First-principles data

formula  symmetry  functional  result
AlGa2LuO6  R-3, #148  HSE06  density ρ 6.752 g cm⁻³; avg. NN distance rNN 1.938 Å; unit-cell edge length a 5.212 Å; c-axis lattice parameter 13.72 Å; ⟨d⟩ from the Lu site to its 6 NNs 2.210 Å
ScSb3Se4TeS  Pm, #6  r²SCAN+D3(BJ)  density ρ 5.450 g cm⁻³; avg. NN distance rNN 2.725 Å; unit-cell edge length a 7.002 Å; b 3.968 Å; c-axis lattice parameter 9.997 Å; angle β between the conventional lattice vectors a and c 103.6 degrees